DFT results

We ran DFT-PBEsol on Ru<sub>2</sub>Ti<sub>4</sub>CN (No. 164) (in the Ti<sub>4</sub>Mo<sub>2</sub>CN lattice) and found that its density of states within about 0.2 eV of the Fermi energy is 0.669 states/eV per atom.
We ran PW91 on ReMoSe<sub>4</sub> (No. 187) and found that its density of states within about 0.2 eV of the Fermi energy is 0.625 states/eV per atom and its maximum site-projected spin moment is 0.000 μB.
When a freestanding sheet of TiSnSe<sub>3</sub>Te is calculated with DFT-PBEsol, the density of states within about 0.2 eV of the Fermi energy is 0.290 states/eV per atom.
When MoZrGeSi<sub>3</sub> (No. 38) (-2.25% [100] uniaxial strain, lateral dimensions fixed) is calculated with DFT-PBEsol, the density of states within about 0.2 eV of the Fermi energy is 0.389 states/eV per atom, the strain energy is 8.451 meV atom⁻¹ and the uniaxial tensile stress (negative in compression) is -7.932 GPa.